Simulation summary

With r2SCAN, we obtain for an O atom (bonded to 1 In, 1 Ga and 1 Zn; 2.90 Å from the defect) at an O vacancy holding one H (charge +1; as H on metal; the missing O was bonded to 2 In and 1 Zn; nearest metals Zn at 1.8 Å, In at 2.1 Å, In at 2.1 Å, Ga at 3.3 Å and Zn at 3.5 Å) in InGaZnO$_{4}$ quenched into the amorphous state at 3 K ps⁻¹ (remark: not checked against measurements; a learned potential made the glass; without the cell's charged background, about 0.2 eV higher per unit of positive charge; with the core hole its sign may differ) an initial-state O 1s core-level binding energy shift relative to the O average in the defect-free film of 0.35 eV and an initial-state O 1s core-level shift (CLS) from the same atom's binding energy in the pristine structure of 0.34 eV.